According to r2SCAN on r2SCAN+rVV10 geometries, the adsorbed product of the step O-Hf(MeCp)2(OMe)* + H2O → O-Hf(MeCp)2(OH)* + MeOH (earlier: Hf(MeCp)2Me(OMe) binds at O-H and loses Me as CH4) on α-cristobalite SiO2(101) with 4.9 single silanols per nm² (coverage 0.61 per nm²) (remark: the product may have lower forms) has an adsorbate-induced vacuum level shift relative to the adsorbate-free surface of -0.95 eV.